Simulation summary

[ωB97X-D3(BJ)] gas-phase exchange Ru(CH2CHCH2)2(cod) + AlCl3 = Ru(CH2CHCH2)(cod)Cl + Al(CH2CHCH2)Cl2, cod: 1,5-cyclooctadiene: r_Ru–Cl (new bond in product 1) = 2.35 angstrom, first-product Mayer bond order for the newly created Ru–Cl bond = 0.82, q_Ru (Hirshfeld, product 1) = 0.41 e, distance between the newly bonded Al and C atoms in the second product = 1.94 angstrom, MBO(Al–C) for the new bond in the second product = 1.52, Hirshfeld (stockholder) charge on the second product's Al atom = 0.48 e
[ωB97X-D3(BJ)] gas-phase adduct of Ru(OH)2Cl2 with H2O preceding protonolysis to Ru(OH)3Cl and HCl, spin singlet: d(Ru–Cl) for the bond broken by the reaction = 2.21 angstrom, Ru-Cl Mayer bond order (bond broken by the reaction) = 0.95, d(H–O) for the bond broken by the reaction = 0.97 angstrom, H-O Mayer bond order (bond broken by the reaction) = 0.95, separation of the ruthenium and oxygen atoms between which the reaction forms a bond = 2.18 angstrom, Mayer bond order of the Ru–O bond formed in the reaction = 0.37